Calculated properties

formula	space group	system	method	remark	magnetic moment [μB per atom]	observed
MoMnIrSi (110)	F-43m, cubic	d$_{slab}$ = 4.2 Å	PBEsol+SOC	doubtful	0.61	-
Ca$_2$RuCuO$_6$	R3, rhombohedral	-	PBEsol	-	0.10	-
Co$_2$Pt$_2$Cu (110)	Imm2, orthorhombic	d$_{slab}$ = 4.3 Å	HISS	doubtful: the run may have ended in a false, metastable or unconverged electronic or spin state	1.00	-
β-Co	-	-	MVS	-	1.79	saturation moment per atom 1.739 μB (fcc)
FeBi$_2$ (101)	I4/mcm, tetragonal	d$_{slab}$ = 6.5 Å	HSE12	-	1.09	-
CoNi$_2$Cu$_5$ (11-20)	R3m, rhombohedral	d$_{slab}$ = 3.7 Å	r²SCAN	-	0.41	-
VPt$_2$S$_3$Se$_3$	Cm, monoclinic	2D sheet, 2 layers thick	TASK	-	0.11	-
NbV$_4$Fe$_5$	P4/mmm, tetragonal	-	r²SCAN	doubtful	0.48	-
In2CrTeO8	Cmmm, No. 65	-	r²SCAN	-	0.17	-
Mn$_3$B$_4$ (100)	Immm, orthorhombic	d$_{slab}$ = 4.4 Å	HSE03	-	1.48	-
Co$_2$Pt$_3$Cu (101)	P4/mmm, tetragonal	d$_{slab}$ = 7.8 Å	PBEsol	-	0.82	-
orthorhombic Co$_2$Si	-	-	LDA	-	0.10	-
Ca$_3$FeN$_3$ (010)	Cmcm, orthorhombic	d$_{slab}$ = 9.9 Å	r²SCAN	-	0.43	-
FrOsF$_6$ (11-20)	R-3, rhombohedral	d$_{slab}$ = 4.0 Å	r²SCAN	-	0.38	-
GdVO4	I41/a	(001) surface, 8.5 Å film	HSE06	-	1.17	-
LaCrF$_6$ (001)	Fm-3m, cubic	d$_{slab}$ = 8.4 Å	HSE12s	-	0.38	-
Ta$_4$Cr	-	thin film exposing the (100) face, ~7 Å slab cut parallel to {210} of the cubic parent structure, with V occupying the outermost Ta sites	r²SCAN	doubtful	0.84	-
GdBi (001)	Fm-3m, cubic	d$_{slab}$ = 15.7 Å	WC	-	3.49	-
MnCo$_2$Sn$_3$	Cmmm, orthorhombic	-	rMS-RPBEl	-	0.65	-
Hf$_5$Cr$_3$Zn$_4$N$_4$	Cm, monoclinic	-	PBEsol	-	0.20	-
NpOs$_2$Si$_2$ (100)	I4/mmm, tetragonal	d$_{slab}$ = 4.1 Å	LDA	-	0.41	-
Co$_4$Ga$_3$Ge (110)	P4/mmm, tetragonal	d$_{slab}$ = 8.0 Å	HSE06	-	0.67	-
RhCo (110)	I4$_1$/amd, tetragonal	d$_{slab}$ = 10.2 Å	HSE12s	-	1.65	-
Ti$_3$Au$_5$ (110)	P4/mmm, tetragonal	d$_{slab}$ = 12.0 Å	GAM	-	0.34	-
YMn2GeSi	I4mm, No. 107	-	r²SCAN	-	0.87	-
Sc$_2$Mn$_2$PbSi	Imma, orthorhombic	-	HSE06	-	1.29	-
CsCoF$_3$ (11-20)	P6$_3$/mmc, hexagonal	d$_{slab}$ = 12.5 Å	HSE06	-	0.60	-
CoNi$_2$Zn (100)	I4/mmm, tetragonal	d$_{slab}$ = 5.3 Å	LDA	-	0.63	-
CrGe$_2$F$_6$	P-1, triclinic	2D sheet, 1 layer thick	HISS	-	0.44	-
VGeSb (100)	P4/nmm, tetragonal	d$_{slab}$ = 7.2 Å	PBEsol	-	0.31	-
MoTlOCl4	C2	-	rVV10	-	0.14	-
Cr$_2$Pd$_2$C (10-11)	R-3m, rhombohedral	d$_{slab}$ = 7.2 Å	HSE06	-	1.22	-